DFT results

Q: What does r²SCAN give for orthorhombic Pca2₁ HfO<sub>2</sub> (pinned to the (101) surface mesh of the polar phase at +2% biaxial strain, own lowest-energy film orientation) (remark: not checked against measurements)?
A: The energy relative to the polar Pca21 film is 0.0 meV per formula unit.